With HSE06 on r2SCAN geometries, we obtain for the ISF in CdTe₀.₅Se₀.₅ (zinc blende, random alloy, (111) fault plane) (without segregation) (remark: the same calculation in r2SCAN missed its lab check) a fault energy of 4.0 mJ/m².